compound & symmetry & case & functional & remark & heat of formation [eV per atom] & experiment \\
\hline
Cr2AlTaSe6 & R3, #146 & - & rSCAN & doubtful: it includes the strain energy of another functional's geometry & -0.76 & - \\
InSc3O6 & R-3, #148 & - & GGA-PBEsol & - & -3.12 & - \\
rutile HfO2 & P42/mnm, #136 & - & GGA-PBE & doubtful: it includes the strain energy of another functional's geometry & -3.51 & HfO2 (phase not stated): formation enthalpy -273.6 kcal/mol (298.15 K, combustion calorimetry) \\
AgAlSSe & R3m, #160 & - & GGA-PBE & - & -0.56 & - \\
CSi5N8 & I-4, #82 & - & GGA-PBE & doubtful: it includes the strain energy of another functional's geometry & -0.52 & - \\
Li4AsH & I41/a, #88 & - & PET-MAD-S 1.6 (machine-learned potential) & - & -0.60 & - \\
TaNb2P3 & Cc & - & BLYP & - & -0.86 & - \\
ScCoNi2 & R-3m, #166 & - & GGA-PBE & - & -0.28 & - \\
SrSnF4 & R-3m, #166 & - & GGA-PBEsol & - & -3.06 & - \\
HfGeSi2O8 & P1 & - & MACE-MPA-0 (machine-learned potential) & - & -2.72 & - \\
ScTaInAs & Pmmn, #59 & - & r²SCAN & - & -0.37 & - \\
Ca6PAsCl6 & P4/mmm, #123 & - & GGA-PBE & - & -2.03 & - \\
Na2NBr & P-6m2, #187 & - & GGA-PBEsol & - & -0.78 & - \\
Hg2Zn2SeSTe2 & Pmm2, #25 & - & WC & doubtful: it includes the strain energy of another functional's geometry & -0.33 & - \\
Sr2SO & P4/mmm & - & GGA-PBE & doubtful: it includes the strain energy of another functional's geometry & -2.21 & - \\
Hf2ZrSSe5 & P3m1 & - & GGA-PBE & doubtful: it includes the strain energy of another functional's geometry & -1.37 & - \\
SrHgPCl & Pmm2, #25 & - & PW91 & - & -1.12 & - \\
InBSb2 & Pmma, #51 & - & WC & doubtful: it includes the strain energy of another functional's geometry & 0.51 & - \\
AgAuNi2In8 & P422, #89 & - & GGA-PBEsol & - & -0.11 & - \\
NaPbZrNbO6 & F-43m & - & revPBE & doubtful: it includes the strain energy of another functional's geometry & -2.26 & - \\
Sr2HfZrO6 & P4/mbm, #127 & - & MACE-MPA-0 (machine-learned potential) & - & -3.47 & - \\
CsVI3 & P63/mmc, #194 & FM ordering & revPBE & doubtful: it includes the strain energy of another functional's geometry & -0.97 & - \\
Ni2In-type Cu2In & - & - & GGA-PBE & - & 0.08 & formation enthalpy -24 kJ/mol (η) \\
SiTeO4 & Cmmm & - & GGA-PBE & - & -1.48 & - \\
MgGa2P2 & R-3m, #166 & - & MACE-MPA-0 (machine-learned potential) & - & -0.39 & - \\
Co4TiZrSi4 & C2/m, #12 & - & optB86b-vdW & doubtful: it includes the strain energy of another functional's geometry & -0.72 & - \\
PtO8ICl & R3, #146 & - & r2SCAN+rVV10 & - & 0.08 & - \\
InSbSe2Te & R3m & - & optB88-vdW & - & -0.33 & - \\
ordered SnSe0.4Te0.6 & R-3m, #166 & - & r2SCAN+SOC & doubtful: it includes the strain energy of another functional's geometry & -0.31 & - \\
ScTaFe3Pt3 & P-4m2, #115 & - & PET-OMat-S (machine-learned potential) & - & -0.52 & - \\
TaNbMo2P4 & P3m1 & - & GGA-PBE & - & -0.82 & - \\
Rb4Pd3Ni3S8 & C2 & - & r2SCAN+rVV10 & - & -0.92 & - \\